{"compound": "CoSi2", "space_group": "Fm-3m", "system": "B trapped at a vacancy of Si, B next to 4 Co and 3 Si", "method": "PBEsol on rescaled r2SCAN geometries", "remark": "not checked against measurements; the lowest interstitial has a host atom off its site, which may take a high barrier to reach; in the undisturbed crystal it would dissolve less, bind to vacancies much more strongly and perhaps move faster", "binding energy of interstitial boron to the vacancy excluding ZPE (positive for attraction) [eV]": 1.35, "zero-point-corrected vacancy binding energy E_bind of interstitial B (ZPE from r2SCAN, positive when binding is favorable) [eV]": 1.35}
{"compound": "clean GaAs(111)B-2×2", "system": "reaction Sb(CH3)3(g) → Sb(CH3)2* + CH3* (dissociative adsorption) at two atoms of one trimer (bare As and bare As), 1.66 nm² cell", "method": "RPBE//r2SCAN+rVV10", "remark": "not checked against measurements; other bonds change too", "energy change on going from the separated reactants to the product [eV]": 1.52}
{"compound": "Si(111) with one Si-H bond per outermost atom, of which 7.8 per nm² are converted to Si-Br", "system": "recoil ejection of SiBr from the surface, surface-normal impulse toward the vacuum on all of SiBr, linked to the slab by 3 Si–Si bonds, its Si located 2.23 Å below the uppermost atom, 1.15 nm² cell at 0 K", "method": "RPBE on r2SCAN geometries", "remark": "the same calculation in r2SCAN missed its lab check on differences between elements' cohesive energies", "ΔE for removal of neutral SiBr to infinity (all atoms frozen) [eV]": 4.87}
{"compound": "amorphous In-Ga-Zn-O (In:Ga:Zn = 1:3:6)", "system": "In atom (neighbours O at 2.13, 2.14, 2.19 and 2.22 Å; nearest metal Zn at 3.23 Å; 2.28 Å from the defect) with the most spin in its sphere at an O vacancy holding one H (charge 0; as H on metal; the missing O was bonded to 3 In and 1 Zn; nearest metals Zn at 2.3 Å, In at 2.3 Å, In at 2.3 Å, In at 2.6 Å and In at 3.0 Å)", "method": "DFT-r2SCAN", "remark": "a learned potential made the glass; it may ionize in a larger cell; this form is never the stable one in HSE06", "integrated s spin density within the atom's PAW sphere [electrons]": 0.138, "p-orbital spin population in the atom's PAW sphere [electrons]": 0.028, "d contribution to the atomic spin moment inside the PAW sphere [electrons]": 0.002}
{"compound": "rutile TiO2", "space_group": "P42/mnm", "system": "Mn on Ti's site, charge 0, spin 3/2, about D2h symmetry, nucleus: O with 1 Mn at 1.90 Å and 2 Ti at 1.93 to 2.00 Å, 1.9 Å from the atom with the most spin, mean of 4 alike", "method": "DD-PBE0 on HSE06 geometries", "¹⁷O isotropic hyperfine coupling constant [MHz]": 0.16, "anisotropic part b of the ¹⁷O hyperfine interaction (A∥ = a_iso + 2b) [MHz]": 3.09, "¹⁷O quadrupolar coupling constant C_Q [MHz]": -3.84, "spin-up minus spin-down electron count in the atom's Voronoi cell [electrons]": 0.022}
{"compound": "polar orthorhombic HfO2 (space group 29) with cation-site La at 6.25% and compensating O vacancies on 1.56% of the O sublattice", "system": "film orientation (111), biaxial strain 0%, one Hf30La2O63 SQS, switching path: uniform, via Pbcm, oxygen through the cation planes", "method": "DFT (LDA)", "remark": "the same calculation in r2SCAN+rVV10 missed its lab check; real films switch at far lower fields", "homogeneous-switching coercive field from the path's steepest slope, forward [MV/cm]": 19.4, "intrinsic switching field from the maximum slope of the energy path, backward [MV/cm]": 18.3}
{"compound": "aqueous Si–N hydrolysis (cluster: SiF3-NHSi(CH3)3, model for: SiCN, reagent: H2O, assisting species: H3PO4)", "system": "associative pathway, 3 additional explicit waters, etchant concentration 1 mol/L", "method": "LC-ωPBE-D3(BJ)/SMD//B3LYP-D4", "remark": "this method missed its lab check; ωB97M-V's Si-N barriers are far below those from measured etch rates", "ΔG‡(25 °C, largest rise from reactants or any earlier minimum) [kJ/mol]": 65.4, "lg(k/s⁻¹) per bond from Eyring theory at 25 °C and c(etchant) = 1 mol/L": 1.3}
{"compound": "NiAl", "space_group": "Pm-3m", "system": "scandium replacing nickel, Δμ_i ≤ 0 and vacancy E_f ≥ 0 as the only bounds on the rich limits, no limits from other compounds", "method": "PBEsol on r2SCAN geometries", "remark": "not checked against measurements", "dissolution energy of Sc from bulk Sc (Ni-rich) [eV]": 2.14, "dissolution energy of Sc from bulk Sc (Al-rich) [eV]": 1.02}
{"compound": "gaseous ZnCl2(AsH3)", "system": "name: (arsine)dichlorozinc", "method": "G0W0@ωB97X-D3(BJ)//ωB97X-D3(BJ)", "binding energy of occupied level 1, counted from the highest, with levels of like energy grouped [eV]": 10.6}
{"compound": "interstitial O in a stack of monoclinic HfO2(010) between TiN(001) electrodes with 3.7 more O per nm²", "system": "6.9 Å from the electrode's outer plane at interface 1, in the monoclinic HfO2, 9.4×10¹³ per cm²", "method": "DFT-HSE06", "remark": "one site in one model; the defect moves or rebonds away from this site", "charge state at the electrode Fermi level [e]": -2, "ΔN_Bader of the electrode due to the defect (positive for electrons gained)": -0.83, "minimum bond length at the O atom (O–Hf bond) [Å]": 2.010, "Bader effective charge of the O atom (negative = electrons gained) [e]": -1.33}
{"compound": "rutile GeO2", "space_group": "P42/mnm", "system": "tungsten replacing germanium, spin-polarized, total moment 1 μB at charge state +1 and 2 μB at charge state 0", "method": "HISS", "remark": "such values missed their lab check", "emission FWHM at 0 K for hole capture in charge state 0 [eV]": 0.66}
{"compound": "aqueous cleavage of the Si-O bond of Si(OH)3-OB(OH)2 (a cluster model of borosilicate glass) by HF2⁻ with NH4⁺", "system": "associative reaction path, 1 M etchant as a preformed complex, 3 added explicit waters", "method": "ωB97M-V/SMD//B3LYP-D4", "remark": "this method missed its lab check", "electronic energy change from the isolated reactants to the product complex [kJ/mol]": -78.1}
{"compound": "interstitial F in the Mo(111) subsurface", "system": "adsorbate density 9.7 F nm⁻² (5/cell), lowest-energy subsurface position of the weakest-bound atom for depths down to 2.15 Å, remaining adsorbates on the surface", "method": "rev-vdW-DF2", "remark": "metastable, as a structure with another adatom moved lies lower", "largest atomic displacement in the host lattice caused by all the cell's fluorine atoms together [Å]": 0.74, "total host strain energy E_strain from all F atoms in the cell [eV]": 2.66}
{"compound": "individual O atom on the (110) surface of Ir", "method": "transition-state theory on PBEsol", "remark": "the same calculation in r2SCAN+rVV10 missed its lab check on barriers", "k_hop,2 per path, second-easiest direction (T = 25 °C) [s⁻¹]": 1.1e-07, "k_hop,2 per path, second-easiest direction (T = 100 °C) [s⁻¹]": 0.0012, "k_hop,2 per path, second-easiest direction (T = 250 °C) [s⁻¹]": 47, "k_hop,2 per path, second-easiest direction (T = 400 °C) [s⁻¹]": 17000}
{"compound": "β-Ga2O3", "space_group": "C2/m", "system": "Fe on Ga's site, octahedral Ga site, charge +1, 2 unpaired electrons, no free-carrier scattering, 1e20 defects/cm³, averaged over directions", "method": "HSE06 (partly with r2SCAN force constants) + T-matrix and Boltzmann transport", "remark": "the same calculation in r2SCAN missed its lab check on dopants that give free carriers; the defect's scattering is probably a little low; leaves out scattering by the defect's spin or reorientation; the change in the bonds probably reaches beyond the atoms calculated", "κ_L (300 K, defect IFC perturbation only) [W m⁻¹ K⁻¹]": 15.5}
{"compound": "HfN", "space_group": "Fm-3m", "system": "Br bound to the Hf vacancy", "method": "RPBE on rescaled r2SCAN geometries", "remark": "not checked against measurements; the small cell strains the interstitial, raising its energy", "base-10 logarithm of the number of vacancies per host atom needed to bind half of the bromine atoms at 100 °C": -63.6, "base-10 logarithm of the number of vacancies per host atom needed to bind half of the bromine atoms at 400 °C": -35.5, "base-10 logarithm of the number of vacancies per host atom needed to bind half of the bromine atoms at 800 °C": -22.4}